Calculated properties

At the RPBE on rescaled r2SCAN geometries level, interstitial sulfur (S$_{i}$) in NTa$_2$ in P$\bar{3}$1m (most stable site, S taken from H2S with release of H2) (remark: not checked against measurements; the lowest interstitial has a host atom off its site, which may take a high barrier to reach; in the undisturbed crystal it would dissolve less, bind to vacancies more strongly and perhaps move faster) shows a solution energy (without zero-point energy) of 3.22 eV and a solution energy (with zero-point energy from r2SCAN) of 3.17 eV.

According to DD-PBE0 on HSE06 geometries, the hydrogen-aluminum pair (H$_{i}$–Al$_{Mg}$) in B1 MgO (charge +1, spin 1/2, about Cs symmetry, nucleus: Al with 6 O at 1.89 to 1.99 Å, part of the defect, 3.5 Å from the atom with the most spin) (remark: this charge is never the stable one) has a quadrupole coupling eQVzz/h of ²⁷Al of -4.13 MHz and a net spin on the atom (in its Voronoi cell) of 0.003 electrons.